First-principles data

Within DFT-LDA, Nb₃CoAl₃Ge₂ [P6̄2m] is found to have a cell volume per atom of 14.6 Å³ per atom.
Co₂AlSi₃ [Pn3̄m] was studied in GAM, where its polycrystalline P-wave velocity equals 7.562 km/s, its transverse acoustic velocity vT in polycrystalline form equals 3.755 km/s and its θD from elastic constants equals 537.5 K.
Y₃CuAl₃Sn₂ [P6̄2m] was studied in MACE-MPA-0 (machine-learned potential), where its second-order elastic constant C44 equals 56.67 GPa, its Poisson's ratio (Voigt–Reuss–Hill average) equals 0.274, its polycrystalline P-wave velocity equals 4.702 km/s, its transverse acoustic velocity vT in polycrystalline form equals 2.622 km/s and its θD from elastic constants equals 309.7 K.
CuAgGe4P6 [Cm] was studied in r2SCAN meta-GGA, where its calculated E_gap equals 0.00 eV.
YSc₂InN₄ [Cmmm] ((001) plane strained biaxially by +1%, remaining dimensions unchanged) was studied in PET-OMAD-S (machine-learned potential), where its elastic strain energy equals 3.317 meV per atom and its mean in-plane stress (negative in compression) equals 4.206 GPa.
Within DFT (PBEsol), Pt₂Cu₃Al₃ [P6̄2m] (in the Ni₂Cu₃Al₃ lattice) is found to have a phonon resistivity ρph perpendicular to c at T = 300 K of 8.839 micro-ohm cm, a 300 K lattice-scattering resistivity along c of 11.95 micro-ohm cm, an electron-phonon coupling constant λ of 0.289 and an electron mean free path (EMFP) at 300 K of 14.61 nm.
Within DFT (PBEsol), MgCu₂SiS₂Se₂ [Fmm2] is found to have a transverse acoustic velocity vT in polycrystalline form of 2.530 km/s and a θD from elastic constants of 312.5 K.
Within HSE06 hybrid DFT, RbIrSe₂ [R3m] (in the KIrSe₂ lattice) is found to have a calculated E_gap of 2.00 eV.
Au₂SnSb [R3m] was studied in DFT (PBEsol), where its density of electronic states g(E) within roughly 0.2 eV on either side of the Fermi level equals 0.447 states/eV per atom, its mean magnitude of the group velocity on the Fermi surface equals 9.695 10⁵ m/s, its arithmetic mean of the Voigt and Reuss shear moduli equals 14.21 GPa, its Young's modulus (Voigt–Reuss–Hill average) equals 40.46 GPa, its second-order elastic constant C11 equals 99.03 GPa and its second-order elastic constant C12 equals 80.00 GPa.
Within DFT (PBEsol), Ti₂Ga₃N₅ [Imm2] is found to have a ΔEf of -0.83 eV atom⁻¹.
Within r2SCAN meta-GGA, Zn₆SeTe₅ [Pmm2] is found to have a ΔEf of -0.60 eV atom⁻¹.
Pb2Cd2SeSTe2 [Pm] was studied in DFT (PBEsol), where its lowest optical-branch frequency at the BZ center (negative for an imaginary mode) equals 29.48 cm⁻¹.
HfPt₃S₈ [P3̄m1] ((0001)-plane biaxial strain: -1.5%) was studied in HSE06+D3(BJ), where its cell volume per atom equals 17.9 Å³ per atom.
Ga₄Al₃PAs₆ [R3m] (uniaxial strain ∥ [0001]: +1.5%) was studied in SevenNet-0 (machine-learned potential) (remark: without LO-TO splitting), where its highest optical phonon frequency at Γ equals 354 cm⁻¹.
Within DFT (PBEsol), Si₃CO₈ [C2] is found to have an arithmetic mean of the Voigt and Reuss shear moduli of 24.69 GPa, a Young's modulus (Voigt–Reuss–Hill average) of 64.93 GPa, a Poisson's ratio (Voigt–Reuss–Hill average) of 0.315, a polycrystalline P-wave velocity of 6.434 km/s and a transverse acoustic velocity vT in polycrystalline form of 3.346 km/s.
Within LDA+SOC, 1T-TaS2 [P-3m1] is found to have a lowest optical-branch frequency at the BZ center (negative for an imaginary mode) of 233.6 cm⁻¹.
IrRhZnAl [F4̄3m] ((110)-plane biaxial strain: -2.4%) was studied in DFT-LDA (remark: without LO-TO splitting), where its highest optical phonon frequency at Γ equals 374 cm⁻¹.
Within DFT-LDA, Ga₄AlP₂BiSb₂ [Cm] (remark: doubtful: it includes the strain energy of another functional's geometry) is found to have an E_mix (ref. Ga₄AlP₂Sb₃ and Ga₄AlP₂Bi₃, both Cm) of 3.297 meV per atom.
CaPbHf₂O₆ [Imm2] was studied in MVS, where its calculated minimum direct band gap equals 3.995 eV.
Measurements on BaSe (phase not stated) find a band gap of 3.42 eV (2 K, indirect, X-Γ). BaSe (barium selenide) [P6₃/mmc] was studied in DD-RSH-CAM, where its calculated E_gap equals 3.05 eV.
Within HSE06 hybrid DFT, Y4Ga2O [I4/mmm] (remark: without LO-TO splitting) is found to have a highest optical phonon frequency at Γ of 461 cm⁻¹.
Within HSE06 hybrid DFT, LiSr2AgO4 [P4/mmm] (-1.5% uniaxial strain along [001]) (remark: without LO-TO splitting) is found to have a highest optical phonon frequency at Γ of 599 cm⁻¹.
BaAg₂Sn₃ [P6/mmm] was studied in MS-PBEl, where its cell volume per atom equals 26.9 Å³ per atom.
CuSnBi [P6₃mc] was studied in r2SCAN meta-GGA, where its lowest optical-branch frequency at the BZ center (negative for an imaginary mode) equals 28.40 cm⁻¹.